Task: estimate the r2SCAN+rVV10 result for Ta substituting for Cr in Rb3Cr2Cl9 [P63/mmc] (1 in 4).
Answer: energy of substitution 1.08 eV